With r2SCAN+D3(BJ), we obtain for BaPtSeO6 (space group P312) (remark: doubtful) a hole mass (harmonic mean over directions) of 5.445 m_e.

Calculations on CsRbK2ZnSb2 (space group R3m) with r2SCAN+D4 yield a hole mass (harmonic mean over directions) of 1.475 m_e.